Relaxed structures from a DFT study of these cases:
- an O vacancy with added H near the interface of Al2O3 on As-terminated In0.5Ga0.5As(001)
- an O vacancy near the interface of Al2O3 on As-terminated In0.5Ga0.5As(001)

They can include metastable forms and reference structures, such as a clean host or a free molecule. Learned potentials proposed many of the starting structures, and made any amorphous part.

A periodic cell (Al58As56Ga24H5In24O80, net moment 1 μB), relaxed in r2SCAN:
247
Lattice="11.849 0 0 0 11.7451 0 -0.5169 -0.4714 31.2563" pbc="T T T"
As 4.035 4.734 0.158
As 0.947 0.66 0.271
As 8.171 7.682 0.281
As 8.426 1.817 0.401
As 10.657 4.758 0.422
H 5.247 5.618 0.39
As 0.659 6.449 0.518
As 3.534 9.344 0.628
As 9.707 9.595 0.651
In 5.975 2.724 1.343
In 5.864 8.695 1.542
In 11.804 2.679 1.594
Ga 2.743 11.465 1.622
Ga 8.748 11.615 1.825
Ga 2.645 5.719 1.895
Ga 9.036 5.852 1.891
In 11.773 8.557 1.911
As 4.26 1.318 2.924
As 7.411 4.277 3.023
As 4.253 7.165 3.169
As 7.346 10.112 3.226
As 10.224 1.296 3.25
As 1.475 4.076 3.277
As 1.488 10.092 3.31
As 10.192 7.227 3.516
Ga 2.97 2.701 4.602
Ga 8.757 2.787 4.563
In 5.805 5.641 4.608
In 5.733 11.648 4.588
Ga 2.902 8.609 4.672
In -0.058 5.597 4.768
Ga 8.719 8.693 4.772
In 11.74 11.557 4.755
As 1.57 1.285 6.128
As 7.39 1.323 6.071
As 4.252 4.182 6.132
As 7.346 7.157 6.136
As 4.221 10.138 6.128
As 10.085 4.196 6.154
As 1.53 7.152 6.152
As 10.113 10.126 6.213
In -0.087 2.743 7.553
In 5.84 2.752 7.613
Ga 2.877 5.673 7.567
Ga 8.747 5.725 7.582
In -0.101 8.618 7.605
In 5.8 8.663 7.602
Ga 2.873 11.571 7.617
Ga 8.747 11.628 7.578
As 10.139 1.313 9.044
As 1.489 4.24 9.038
As 4.205 7.157 9.046
As 4.233 1.297 9.099
As 7.399 4.27 9.081
As 10.112 7.179 9.075
As 1.491 10.11 9.077
As 7.408 10.151 9.061
In -0.12 -0.153 10.512
Ga 2.854 2.793 10.503
Ga 8.8 2.808 10.484
In -0.142 5.676 10.496
In 5.778 5.723 10.546
Ga 2.844 8.605 10.504
Ga 8.768 8.695 10.524
In 5.845 -0.146 10.568
As 1.448 1.376 11.963
As 7.445 1.399 11.995
As 4.191 4.238 12.039
As 10.151 4.205 12.015
As 1.431 7.153 11.964
As 7.381 7.218 11.982
As 4.251 10.052 11.952
As 10.146 10.157 12.021
Ga 2.858 -0.16 13.25
Ga 8.835 -0.019 13.444
Ga 2.742 5.68 13.44
Ga 8.746 5.714 13.364
In 5.871 2.842 13.515
In -0.131 8.624 13.459
In 5.828 8.656 13.539
In -0.105 2.788 13.559
As 4.199 1.246 14.746
As 1.502 10.216 14.751
As 4.07 7.149 14.877
As 10.028 7.146 14.87
As 7.488 10.277 14.858
As 7.417 4.419 15.007
As 10.18 1.361 15.119
As 1.421 4.281 15.103
Ga 2.916 8.861 16.243
In 5.699 -0.198 16.314
Ga 2.862 2.608 16.304
Ga 8.854 8.808 16.302
Ga 8.765 2.949 16.462
In 5.646 5.799 16.452
In 11.565 5.798 16.495
In -0.037 11.487 16.484
As 0.823 7.991 17.494
As 6.649 8.015 17.508
As 2.226 0.564 17.638
As 4.675 3.607 17.611
H 8.452 0.347 17.742
As 7.35 1.389 17.736
As 4.724 9.632 17.836
As 10.724 9.502 17.915
As 10.024 4.527 18.277
H 1.157 7.716 18.949
Al 3.124 4.137 19.221
Al 1.206 0.632 19.73
O 1.467 4.564 19.75
O 9.548 -0.231 19.767
O 6.88 5.924 19.823
O -0.072 1.877 19.889
Al -0.136 3.686 19.86
Al 6.905 7.877 19.909
Al 8.633 5.731 19.995
Al 7.429 1.767 20.162
H 2.985 2.66 20.156
O 6.886 9.647 20.204
O 4.47 0.441 20.301
O 8.748 7.516 20.402
O 9.078 2.36 20.549
O 3.828 5.248 20.466
Al 8.268 10.694 20.542
Al 10.314 1.062 20.55
Al 4.476 2.09 20.609
Al 5.557 10.878 20.602
O 6.096 2.846 20.68
O 7.068 0.207 20.943
Al 5.475 5.789 20.864
Al 2.138 5.825 21.02
O 5.44 7.551 21.084
O 0.907 11.421 21.106
O 2.614 7.52 21.387
O 0.385 6.343 21.538
O 11.181 3.775 21.606
O 8.741 4.985 21.634
Al 9.771 8.257 21.689
O 11.472 8.82 21.853
O 9.083 9.901 21.9
Al 4.113 8.344 22
O 4.667 10.084 21.997
Al 9.271 3.332 22.052
O 10.468 0.801 22.316
O 4.252 2.783 22.315
Al 1.054 7.823 22.348
O 6.194 5.146 22.391
Al 0.526 10.33 22.365
Al 6.086 3.34 22.451
O 2.001 4.808 22.514
Al 0.171 4.979 22.618
O 7.724 2.594 22.688
Al 7.862 5.909 22.948
Al 2.737 3.34 23.015
O 9.223 7.179 23.007
O 1.869 9.402 23.002
Al 11.383 1.937 23.332
Al 9.648 10.865 23.267
O 1.237 2.503 23.364
Al 4.724 11.016 23.574
O 10.046 3.052 23.701
O 4.063 7.737 23.703
O 5.816 0.797 23.752
O 11.33 10.703 23.815
O 8.402 0.072 24.041
O 1.203 7.294 24.045
Al 7.394 1.528 24.063
O 3.482 0.565 24.155
O 7.03 7.109 24.202
O 5.991 3.173 24.296
O 11.402 5.191 24.293
O 8.228 4.867 24.417
O 6.068 10.064 24.37
Al 2.526 8.583 24.544
O 8.977 9.476 24.537
Al 4.615 1.921 24.599
Al 8.733 7.749 24.633
O 3.263 3.328 24.72
Al 5.348 7.197 24.781
O 3.696 9.994 24.826
Al 9.9 4.348 24.931
O -0.071 1.382 24.975
Al 7.641 10.489 24.989
Al 6.617 4.583 25.165
Al 1.433 2.365 25.282
O 5.09 5.501 25.316
Al 0.762 6.119 25.297
Al -0.206 -0.295 25.39
Al 2.956 -0.292 25.692
O 7.786 1.67 25.88
Al 3.58 4.668 25.906
O 2.411 5.91 25.92
O 9.506 6.97 25.947
O 1.292 10.76 25.926
Al 5.254 9.865 25.992
O 2.418 1.315 26.313
O 0.898 3.684 26.255
O 5.271 8.111 26.296
O 2.169 8.453 26.298
O 4.919 1.985 26.374
O 10.252 0.064 26.468
O 9.794 3.471 26.457
Al 9.446 1.683 26.626
O 7.035 10.26 26.61
O 6.771 4.063 26.81
O 0.227 6.75 26.851
O 4.356 11.127 26.871
Al 6.514 2.307 26.968
Al 10.522 7.565 27.237
O 11.083 9.269 27.232
Al 1.077 9.572 27.34
O 3.397 3.876 27.506
Al 2.062 6.995 27.472
Al 3.405 2.057 27.609
Al 1.051 3.693 27.996
Al 5.154 7.636 28.033
Al 10.56 10.832 27.983
O 3.772 6.552 28.193
Al 9.635 3.719 28.338
Al 7.632 10.028 28.276
O 9.297 1.95 28.375
Al 6.701 4.879 28.385
O 6.542 6.615 28.418
O 8.372 8.476 28.356
O 0.399 11.142 28.363
O 1.763 2.141 28.636
O 1.713 8.461 28.649
O 6.823 2.078 28.662
O 11.298 4.12 28.692
O 1.592 5.369 28.669
O 8.991 11.119 28.703
Al 4.691 11.236 28.652
O 8.415 4.939 28.776
O 10.307 6.774 28.832
O 4.653 9.177 28.751
O 4.375 1.346 28.925
Al 3.545 4.967 29.024
O 6.485 11.191 29.022
Al 8.406 6.881 29.115
O 5.324 4.172 29.194
O 2.907 11.035 29.156
Al 7.965 0.795 29.315
Al 1.483 0.452 29.374
Al -0.149 5.742 29.393
Al 3.013 9.278 29.577
Al 5.459 2.455 29.828
H 9.578 9.39 30.477

A periodic cell (Al58As56Ga24H5In24O80, net moment 1 μB), relaxed in r2SCAN:
247
Lattice="11.849 0 0 0 11.7451 0 -0.5169 -0.4714 31.2563" pbc="T T T"
As 0.929 0.739 0.245
As 7.957 2.084 0.198
As 4.159 4.744 0.23
As 8.128 7.75 0.272
As 10.693 4.907 0.444
H 5.266 5.775 0.386
As 0.715 6.57 0.535
As 3.495 9.382 0.643
As 9.62 9.712 0.636
In -0.012 2.793 1.56
In 5.823 8.753 1.557
Ga 2.682 11.501 1.606
Ga 8.549 0.039 1.719
In 5.763 2.98 1.671
Ga 2.665 5.76 1.926
Ga 9.032 5.981 1.892
In 11.713 8.666 1.913
As 4.15 1.341 3.009
As 10.113 1.42 3.099
As 7.426 4.443 3.121
As 4.229 7.234 3.198
As 7.293 10.21 3.206
As 1.457 4.146 3.303
As 1.439 10.175 3.321
As 10.171 7.327 3.54
In 5.702 -0.041 4.636
Ga 8.733 2.861 4.58
Ga 2.897 2.759 4.674
In 5.765 5.759 4.698
Ga 2.854 8.68 4.687
In 11.628 11.671 4.666
In 11.766 5.679 4.781
Ga 8.691 8.8 4.778
As 1.472 1.333 6.132
As 7.369 1.395 6.087
As 4.181 10.191 6.149
As 4.221 4.238 6.164
As 10.07 4.261 6.162
As 1.505 7.218 6.174
As 7.335 7.267 6.172
As 10.09 10.226 6.207
Ga 8.724 -0.046 7.605
In -0.119 2.819 7.601
In 5.817 2.813 7.649
Ga 2.854 5.736 7.6
Ga 8.729 5.791 7.601
In 11.72 8.699 7.612
Ga 2.815 11.624 7.623
In 5.771 8.743 7.653
As 4.198 1.34 9.1
As 10.118 1.369 9.072
As 1.473 4.304 9.069
As 7.388 4.33 9.098
As 4.189 7.211 9.073
As 10.104 7.24 9.084
As 1.466 10.163 9.1
As 7.397 10.218 9.092
In -0.134 -0.096 10.547
Ga 2.831 2.833 10.529
Ga 8.785 2.862 10.515
In -0.148 5.751 10.536
Ga 2.828 8.657 10.536
In 5.824 -0.084 10.596
In 5.769 5.778 10.578
Ga 8.762 8.746 10.555
As 1.435 1.42 12.002
As 7.439 1.446 12.021
As 10.164 4.238 12.03
As 4.188 4.267 12.043
As 1.425 7.22 12.01
As 7.385 7.257 12.008
As 4.242 10.099 11.972
As 10.147 10.201 12.048
Ga 2.855 -0.121 13.29
Ga 8.771 5.747 13.381
Ga 8.842 0.027 13.482
In 5.851 2.872 13.548
Ga 2.738 5.697 13.451
In -0.117 8.709 13.529
In -0.13 2.812 13.625
In 5.834 8.709 13.561
As 4.202 1.268 14.785
As 1.516 10.3 14.835
As 4.087 7.158 14.861
As 10.048 7.179 14.883
As 7.502 10.319 14.881
As 7.477 4.39 15.007
As 1.435 4.301 15.123
As 10.189 1.351 15.204
Ga 2.947 8.869 16.234
Ga 2.815 2.571 16.347
Ga 8.897 8.854 16.315
In 5.725 -0.16 16.361
In 5.785 5.873 16.372
In -0.272 5.813 16.512
Ga 8.761 2.92 16.559
In 0.034 -0.188 16.666
As 4.613 3.756 17.534
As 0.86 7.991 17.493
As 6.7 8.054 17.492
As 4.737 9.616 17.807
As 2.235 0.719 17.882
As 7.276 1.452 17.901
H 8.289 0.329 18.022
As 10.758 9.493 17.951
As 10.042 4.521 18.269
H 1.208 7.712 18.942
Al 3.142 3.983 19.344
Al 4.918 2.053 19.457
O 9.616 -0.288 19.769
O 1.493 4.507 19.785
O 6.868 5.941 19.794
Al -0.126 3.681 19.884
Al 6.912 7.881 19.901
O 4.699 0.438 19.971
O -0.02 1.903 19.958
Al 8.62 5.731 19.952
Al 1.527 1 20.208
O 6.915 9.655 20.172
O 8.762 7.504 20.386
Al 10.428 0.987 20.548
O 9.208 2.325 20.52
O 3.847 5.196 20.509
Al 8.323 10.665 20.544
Al 7.504 1.816 20.593
O 6.067 2.89 20.59
Al 5.632 10.903 20.623
Al 5.478 5.781 20.862
O 7.148 0.153 21.065
Al 2.172 5.744 21.08
O 5.456 7.554 21.083
O 0.932 -0.286 21.196
H 2.284 2.111 21.284
O 2.643 7.462 21.422
O 11.145 3.832 21.602
O 8.717 4.973 21.577
O 0.431 6.309 21.581
Al 9.807 8.222 21.68
O -0.344 8.794 21.892
O 9.116 9.849 21.895
Al 9.343 3.36 21.981
Al 4.122 8.345 21.997
O 4.663 10.113 21.965
O 10.428 0.739 22.342
O 7.675 2.484 22.437
Al 5.97 3.312 22.374
O 6.203 5.125 22.379
Al 1.083 7.781 22.381
Al 0.569 10.314 22.399
O 1.968 4.617 22.504
Al 0.198 4.936 22.64
O 4.325 2.731 22.653
Al 2.607 3.009 22.83
Al 7.864 5.896 22.901
O 9.233 7.148 22.99
O 1.895 9.354 23.028
Al 9.67 10.832 23.251
Al 11.24 1.831 23.477
O 1.079 2.336 23.528
Al 4.74 10.996 23.579
O 5.838 0.731 23.75
O 9.952 3.033 23.674
O 4.085 7.73 23.701
O 11.362 10.731 23.841
O 8.393 0.025 23.981
Al 7.407 1.518 23.971
O 3.466 0.516 24.127
O 1.237 7.23 24.083
O 7.04 7.07 24.212
O 6.19 3.101 24.277
O 11.427 5.136 24.31
Al 4.586 1.954 24.391
O 8.258 4.878 24.358
O 6.075 9.997 24.36
O 8.993 9.438 24.531
Al 8.753 7.71 24.624
Al 2.552 8.538 24.561
O 3.09 3.255 24.726
Al 5.352 7.158 24.772
O 3.707 9.96 24.841
Al 9.892 4.361 24.904
Al 7.65 10.464 24.962
Al 6.645 4.598 25.081
O -0.389 1.438 25.23
O 5.074 5.438 25.226
Al 1.43 2.408 25.337
Al 0.804 6.028 25.334
Al -0.241 -0.338 25.453
Al 2.96 -0.308 25.669
O 7.935 1.676 25.755
Al 3.572 4.584 25.828
O 9.55 6.926 25.932
O 1.286 10.73 25.932
O 2.46 5.877 25.968
Al 5.263 9.825 25.981
O 4.919 1.975 26.236
O 2.37 1.266 26.333
O 0.881 3.703 26.331
O 5.276 8.059 26.306
O 2.191 8.419 26.319
O 9.82 3.503 26.427
O 10.176 -0.147 26.496
Al 9.645 1.637 26.471
O 7.051 10.231 26.596
Al 6.569 2.302 26.707
O 6.788 4.08 26.732
O 0.274 6.667 26.901
O 4.364 11.098 26.866
Al 10.568 7.487 27.237
O 11.125 9.178 27.297
Al 1.102 9.529 27.349
Al 3.482 2.019 27.531
O 3.481 3.835 27.476
Al 2.109 6.957 27.491
Al 5.178 7.589 28.045
Al 10.565 10.739 28.021
Al 1.054 3.642 28.061
Al 9.659 3.671 28.247
O 9.412 1.878 28.274
Al 6.732 4.808 28.336
O 3.803 6.502 28.264
Al 7.639 9.995 28.266
O 6.907 2 28.381
O 6.559 6.545 28.428
O 8.353 8.434 28.365
O 0.409 11.102 28.379
Al 4.72 11.203 28.629
O 1.823 2.115 28.654
O 11.295 4.066 28.743
O 1.752 8.424 28.668
O 8.436 4.865 28.766
O 1.64 5.268 28.754
O 10.302 6.721 28.839
O 4.678 9.135 28.766
O 9.012 11.056 28.783
O 4.44 1.316 28.885
Al 3.593 4.868 28.995
O 6.505 11.162 29.002
Al 8.029 0.804 29.149
Al 8.404 6.83 29.096
O 5.409 4.057 29.215
O 2.939 11.018 29.167
Al 1.512 0.433 29.344
Al -0.153 5.691 29.419
Al 3.041 9.259 29.579
Al 5.682 2.314 29.66
H 9.552 9.405 30.467

A periodic cell (Al58As56Ga24H5In24O80, charge -1), relaxed in r2SCAN:
247
Lattice="11.849 0 0 0 11.7451 0 -0.5169 -0.4714 31.2563" pbc="T T T"
As 3.927 4.662 0.057
As 0.996 0.601 0.295
As 8.209 7.636 0.304
As 8.793 1.668 0.423
As 10.665 4.726 0.42
H 5.223 5.368 0.395
As 0.653 6.418 0.512
As 3.596 9.366 0.619
As 9.758 9.534 0.676
In 6.365 2.546 1.207
In 5.913 8.661 1.534
In 11.714 2.58 1.563
Ga 2.849 11.497 1.633
Ga 2.647 5.647 1.841
Ga 9.083 5.809 1.923
In -0.005 8.533 1.91
Ga 8.879 11.549 1.898
As 4.41 1.339 2.874
As 7.488 4.205 3.032
As 4.278 7.107 3.123
As 1.479 4.001 3.234
As 7.391 10.069 3.246
As 1.564 10.077 3.301
As 10.294 1.242 3.381
As 10.257 7.203 3.525
Ga 3.045 2.678 4.537
Ga 8.816 2.761 4.618
In 5.845 5.59 4.562
Ga 2.956 8.565 4.649
In 5.767 11.623 4.577
In 0.002 5.543 4.751
Ga 8.763 8.649 4.779
In -0.014 11.496 4.817
As 1.663 1.267 6.132
As 7.425 1.281 6.092
As 4.292 4.155 6.118
As 1.575 7.117 6.143
As 7.382 7.104 6.126
As 4.269 10.098 6.125
As 10.145 4.182 6.188
As 10.157 10.078 6.235
In -0.024 2.705 7.545
In 5.871 2.721 7.607
Ga 2.922 5.644 7.556
Ga 8.79 5.701 7.591
In -0.057 8.568 7.609
In 5.847 8.623 7.589
Ga 2.933 11.539 7.618
Ga 8.79 11.595 7.585
As 10.184 1.288 9.046
As 1.534 4.212 9.042
As 4.242 7.132 9.048
As 4.274 1.272 9.116
As 7.431 4.241 9.084
As 10.148 7.152 9.096
As 1.531 10.08 9.076
As 7.444 10.116 9.067
Ga 2.889 2.768 10.509
Ga 8.836 2.782 10.481
In -0.106 5.64 10.498
In 5.81 5.696 10.545
Ga 2.879 8.58 10.503
Ga 8.803 8.671 10.532
In -0.083 11.562 10.508
In 5.885 11.568 10.569
As 1.474 1.355 11.969
As 7.477 1.377 12
As 4.218 4.219 12.049
As 10.177 4.181 12.025
As 1.46 7.129 11.969
As 7.406 7.196 11.989
As 4.279 10.032 11.96
As 10.176 10.142 12.029
Ga 2.882 -0.178 13.255
Ga 2.766 5.659 13.446
Ga 8.77 5.695 13.367
Ga 8.865 -0.034 13.45
In 5.897 2.821 13.515
In -0.104 8.604 13.455
In 5.852 8.634 13.543
In -0.083 2.763 13.566
As 4.217 1.234 14.755
As 1.519 10.201 14.755
As 4.088 7.131 14.886
As 10.048 7.135 14.871
As 7.51 10.264 14.862
As 7.432 4.405 15.012
As 10.196 1.35 15.136
As 1.437 4.263 15.114
Ga 2.933 8.849 16.241
In 5.719 -0.211 16.314
Ga 2.874 2.589 16.315
Ga 8.875 8.796 16.305
Ga 8.779 2.945 16.471
In -0.271 5.788 16.499
In 5.667 5.787 16.461
In -0.022 11.471 16.489
As 0.838 7.981 17.501
As 6.661 8.016 17.511
As 4.672 3.604 17.634
As 2.232 0.551 17.655
As 7.353 1.392 17.745
H 8.456 0.352 17.763
As 4.729 9.627 17.834
As 10.739 9.49 17.925
As 10.009 4.549 18.285
H 1.171 7.703 18.956
Al 3.106 4.163 19.221
Al 1.193 0.655 19.736
O 1.45 4.593 19.743
O 9.547 -0.214 19.774
O 6.866 5.95 19.83
O -0.084 1.902 19.885
Al -0.152 3.711 19.862
Al 6.893 7.905 19.913
Al 8.619 5.758 20.004
H 2.96 2.681 20.147
Al 7.418 1.791 20.169
O 6.876 9.677 20.206
O 4.476 0.476 20.294
O 8.734 7.544 20.409
O 3.811 5.285 20.455
Al 8.261 10.719 20.549
Al 10.305 1.086 20.555
Al 4.468 2.13 20.586
O 9.066 2.383 20.553
Al 5.553 10.912 20.616
O 6.093 2.876 20.678
Al 5.457 5.82 20.866
O 7.065 0.232 20.956
Al 2.119 5.862 21.011
O 0.886 -0.296 21.113
O 5.424 7.583 21.084
O 2.597 7.556 21.38
O 0.367 6.376 21.525
O 11.165 3.805 21.603
O 8.723 5.013 21.642
Al 9.752 8.285 21.699
O 11.451 8.851 21.855
O 9.064 9.928 21.913
Al 4.096 8.377 22.002
O 4.651 10.118 21.999
Al 9.25 3.357 22.058
O 10.455 0.832 22.318
O 4.234 2.827 22.29
Al 1.036 7.856 22.343
O 6.172 5.173 22.39
Al 0.497 10.362 22.376
Al 6.066 3.367 22.452
O 1.985 4.846 22.504
Al 0.154 5.014 22.61
O 7.704 2.62 22.695
Al 2.725 3.378 23.006
Al 7.837 5.936 22.958
O 9.201 7.21 23.015
O 1.845 9.434 23.002
Al 11.369 1.972 23.327
O 1.22 2.549 23.349
Al 9.615 10.887 23.29
Al 4.7 11.051 23.583
O 10.027 3.08 23.699
O 4.042 7.766 23.7
O 5.789 0.833 23.76
O 11.301 10.731 23.826
O 1.184 7.317 24.032
O 8.376 0.113 24.055
Al 7.362 1.568 24.084
O 3.459 0.603 24.153
O 7.003 7.145 24.188
O 5.971 3.2 24.295
O 11.369 5.227 24.275
O 8.202 4.895 24.425
O 6.044 10.105 24.376
Al 2.501 8.611 24.545
O 8.94 9.515 24.543
Al 4.593 1.954 24.623
Al 8.696 7.787 24.636
O 3.248 3.369 24.711
Al 5.325 7.219 24.78
O 3.668 10.028 24.823
Al 9.88 4.372 24.931
O -0.075 1.415 24.961
Al 7.61 10.534 25.008
Al 6.601 4.593 25.188
Al 1.413 2.413 25.268
O 5.08 5.523 25.325
Al 0.744 6.133 25.283
Al -0.228 -0.252 25.397
Al 2.93 -0.252 25.691
O 7.733 1.691 25.91
Al 3.556 4.707 25.912
O 2.399 5.958 25.896
O 1.269 10.805 25.931
O 9.457 7.015 25.956
Al 5.224 9.896 25.999
O 0.868 3.749 26.218
O 2.396 1.364 26.297
O 5.25 8.14 26.283
O 2.137 8.499 26.294
O 4.89 2.048 26.392
O 10.226 0.113 26.461
O 9.767 3.497 26.453
Al 9.398 1.717 26.643
O 6.998 10.287 26.622
O 6.765 4.082 26.83
O 0.197 6.796 26.811
O 4.335 11.178 26.859
Al 6.478 2.332 27.037
Al 10.503 7.6 27.225
O 11.052 9.309 27.221
Al 1.049 9.619 27.347
O 3.312 3.922 27.506
Al 2.027 7.038 27.462
Al 3.351 2.105 27.616
Al 1.038 3.754 27.969
Al 5.134 7.669 28.023
Al 10.52 10.868 27.977
O 3.742 6.602 28.161
Al 7.588 10.068 28.294
O 9.248 1.997 28.38
Al 9.612 3.754 28.351
Al 6.677 4.914 28.399
O 6.519 6.651 28.415
O 8.327 8.519 28.392
O 0.356 11.184 28.359
O 1.701 2.173 28.612
O 1.542 5.451 28.628
O 1.682 8.5 28.647
Al 4.654 11.29 28.648
O 6.767 2.12 28.741
O 11.279 4.164 28.671
O 4.631 9.218 28.72
O 8.948 11.162 28.673
O 8.396 4.981 28.778
O 10.29 6.817 28.821
O 4.317 1.386 28.913
Al 3.506 5.041 29.033
O 6.443 11.235 29.037
Al 8.387 6.914 29.123
O 2.869 11.059 29.128
O 5.267 4.233 29.152
Al 1.449 0.484 29.376
Al 7.924 0.827 29.357
Al -0.172 5.781 29.391
Al 2.997 9.307 29.568
Al 5.329 2.536 29.879
H 9.59 9.384 30.502

A periodic cell (Al58As56Ga24H5In24O80, charge +1), relaxed in r2SCAN:
247
Lattice="11.849 0 0 0 11.7451 0 -0.5169 -0.4714 31.2563" pbc="T T T"
As 0.931 0.737 0.222
As 7.931 2.035 0.23
As 4.142 4.702 0.22
As 8.121 7.742 0.255
As 10.689 4.873 0.41
H 5.256 5.725 0.378
As 0.714 6.537 0.507
As 3.475 9.359 0.649
As 9.61 9.701 0.632
In -0.025 2.773 1.56
In 5.803 8.729 1.564
Ga 2.662 11.484 1.604
In 5.735 2.951 1.704
Ga 8.535 0.004 1.757
Ga 2.648 5.729 1.923
Ga 9.024 5.962 1.862
In 11.707 8.639 1.894
As 4.116 1.318 3.022
As 10.1 1.405 3.105
As 7.412 4.435 3.111
As 4.206 7.209 3.197
As 7.265 10.184 3.219
As 1.432 4.13 3.305
As 1.413 10.159 3.313
As 10.153 7.307 3.519
In 5.676 -0.057 4.65
Ga 8.715 2.855 4.579
Ga 2.868 2.747 4.686
In 5.746 5.741 4.7
Ga 2.829 8.667 4.684
In 11.609 11.654 4.674
In 11.74 5.668 4.783
Ga 8.673 8.777 4.777
As 1.44 1.325 6.141
As 7.343 1.394 6.083
As 4.191 4.232 6.17
As 10.042 4.258 6.168
As 1.474 7.214 6.174
As 7.308 7.258 6.174
As 4.145 10.183 6.156
As 10.059 10.216 6.208
Ga 8.693 -0.046 7.605
In 11.699 2.815 7.608
Ga 2.82 5.736 7.604
Ga 8.697 5.787 7.609
In 11.69 8.696 7.618
Ga 2.783 11.623 7.635
In 5.793 2.809 7.652
In 5.741 8.739 7.655
As 4.168 1.348 9.108
As 10.079 1.376 9.08
As 1.433 4.311 9.077
As 7.351 4.332 9.109
As 4.151 7.214 9.077
As 10.063 7.249 9.091
As 1.426 10.166 9.11
As 7.354 10.231 9.092
Ga 2.809 2.855 10.532
Ga 8.749 2.871 10.53
In 11.65 5.754 10.544
Ga 2.787 8.659 10.542
In 5.782 -0.079 10.61
In 11.671 -0.09 10.554
In 5.728 5.784 10.583
Ga 8.714 8.761 10.554
As 1.413 1.429 11.985
As 7.393 1.461 12.035
As 1.379 7.223 12.016
As 7.327 7.287 12.01
As 4.201 10.097 11.987
As 4.145 4.299 12.074
As 10.098 4.272 12.059
As 10.091 10.214 12.058
Ga 2.817 -0.11 13.287
Ga 8.684 5.789 13.406
Ga 8.787 0.04 13.493
Ga 2.695 5.74 13.489
In -0.178 8.704 13.518
In -0.122 2.856 13.582
In 5.831 2.912 13.563
In 5.774 8.705 13.591
As 4.15 1.306 14.77
As 1.443 10.314 14.818
As 9.986 7.205 14.912
As 7.432 10.325 14.911
As 4.027 7.198 14.952
As 10.181 1.412 15.132
As 1.413 4.318 15.145
As 7.339 4.521 15.056
Ga 2.772 8.865 16.281
In 5.659 -0.099 16.352
Ga 2.851 2.634 16.393
Ga 8.766 3.038 16.406
Ga 8.822 8.872 16.35
In 11.549 5.831 16.499
In -0.045 -0.156 16.615
In 5.508 5.783 16.598
As 0.737 8.034 17.548
As 6.595 8.034 17.55
H 8.496 0.416 17.647
As 7.388 1.454 17.663
As 4.67 3.537 17.722
As 2.212 0.639 17.765
As 4.674 9.666 17.842
As 10.664 9.571 17.98
As 10.063 4.529 18.273
H 1.115 7.762 18.99
Al 3.16 3.756 19.506
O 9.417 -0.186 19.764
O 1.513 4.482 19.762
O 6.928 5.867 19.787
O 0.006 1.853 19.944
Al -0.103 3.65 19.86
Al 6.914 7.868 19.93
Al 1.566 0.914 20.046
Al 7.585 1.897 20.024
Al 8.68 5.739 19.979
O 6.777 9.675 20.267
Al 5.077 10.403 20.285
O 8.73 7.531 20.402
Al 10.369 1.022 20.494
O 9.215 2.413 20.504
O 4.428 0.244 20.568
H 2.636 2.404 20.63
O 3.867 5.054 20.594
Al 8.116 10.789 20.595
O 6.2 2.783 20.782
Al 5.518 5.679 20.808
O 7.091 0.443 20.946
Al 2.144 5.721 21.003
O 5.427 7.443 21.029
O 1.136 -0.237 21.258
O 2.602 7.405 21.378
Al 5.469 1.234 21.47
O 0.381 6.296 21.538
O 11.222 3.769 21.605
O 8.82 5.014 21.623
Al 9.778 8.304 21.656
O -0.35 8.834 21.825
O 9.051 9.927 21.862
Al 9.394 3.363 22.019
Al 4.099 8.103 22.023
O 4.533 9.821 21.953
O 10.505 0.726 22.269
O 6.276 5.197 22.4
Al 1.039 7.76 22.354
Al 0.62 10.317 22.368
O 4.424 2.651 22.506
Al 6.221 3.438 22.468
O 2.004 4.722 22.515
Al 0.202 4.95 22.635
O 7.863 2.683 22.693
Al 2.776 3.213 22.855
Al 7.951 5.931 22.942
O 9.273 7.214 22.993
O 1.877 9.294 23.033
Al 9.717 10.884 23.192
O 5.889 0.832 23.282
Al 11.444 1.841 23.305
O 1.305 2.358 23.317
Al 4.652 10.81 23.471
O 10.139 2.989 23.68
O 4.085 7.59 23.733
O 11.384 10.69 23.799
Al 7.476 1.529 23.948
O 8.424 0.046 23.954
O 3.626 0.434 24.113
O 1.222 7.184 24.056
O 7.091 7.099 24.229
O 6.142 3.106 24.31
O 11.441 5.128 24.314
O 6.083 10.168 24.341
Al 4.639 1.929 24.376
O 8.318 4.869 24.409
O 9.032 9.474 24.518
Al 8.806 7.75 24.638
Al 2.538 8.463 24.553
O 3.251 3.274 24.651
Al 5.401 7.114 24.797
O 3.722 9.868 24.81
Al 9.961 4.266 24.908
Al 7.697 10.483 24.944
O -0.038 1.356 24.988
Al 1.502 2.338 25.224
Al 6.718 4.563 25.153
O 5.158 5.417 25.288
Al 0.822 6 25.331
Al -0.144 -0.333 25.379
Al 3.016 -0.368 25.655
O 7.867 1.6 25.777
Al 3.632 4.583 25.842
O 2.491 5.851 25.94
O 9.577 6.958 25.942
O 1.344 10.694 25.916
Al 5.303 9.816 25.958
O 2.467 1.246 26.239
O 4.963 1.865 26.195
O 0.973 3.651 26.234
O 5.32 8.059 26.297
O 2.195 8.371 26.307
O 9.836 3.405 26.442
O 10.299 -0.013 26.455
Al 9.504 1.613 26.587
O 7.088 10.197 26.563
Al 6.546 2.246 26.775
O 6.823 4.007 26.784
O 0.293 6.634 26.903
O 4.382 11.037 26.859
Al 10.593 7.491 27.244
O 11.142 9.194 27.253
Al 1.129 9.505 27.336
O 3.547 3.785 27.448
Al 3.493 1.968 27.515
Al 2.13 6.923 27.485
Al 1.082 3.604 27.98
Al 5.197 7.566 28.04
Al 10.612 10.767 27.97
O 3.83 6.463 28.235
Al 7.675 9.954 28.234
Al 9.675 3.647 28.302
O 8.394 8.403 28.343
O 6.886 1.937 28.43
O 9.363 1.871 28.356
Al 6.749 4.785 28.373
O 6.577 6.522 28.415
O 0.449 11.082 28.357
O 1.845 2.071 28.577
Al 4.733 11.142 28.632
O 11.336 4.042 28.682
O 1.68 5.219 28.702
O 1.765 8.39 28.655
O 9.032 11.054 28.691
O 8.458 4.856 28.773
O 10.335 6.701 28.834
O 4.682 9.101 28.773
O 4.448 1.271 28.869
Al 3.612 4.83 28.986
O 6.529 11.098 28.992
Al 8.437 6.812 29.1
Al 7.988 0.734 29.213
O 5.42 4.026 29.229
O 2.954 10.981 29.16
Al 1.537 0.408 29.338
Al -0.114 5.662 29.387
Al 3.041 9.223 29.589
Al 5.656 2.28 29.706
H 9.521 9.432 30.46
